zinc-doped tetragonal Hf0.5Zr0.5O2 (space group P42/nmc) with Zn on 3.12% of its cation sites and compensating vacancies on 1.56% of its O sites, in-plane cell vectors of the polar phase's (111) plane scaled by -2% biaxial strain, own orientation of lowest energy, one special quasi-random Zr16Hf15ZnO63 cell by r²SCAN+rVV10 (remark: this method missed its lab check; the tetragonal cell is distorted, and is tetragonal only on average) => mean static permittivity (at fixed strain) 34.3, static permittivity normal to the film (at fixed strain, with its fourfold axis at about 55° to the film's normal) 38.3, lowest principal static permittivity (at fixed strain) 18.0, middle principal static permittivity (at fixed strain) 37.1, highest principal static permittivity (at fixed strain) 47.9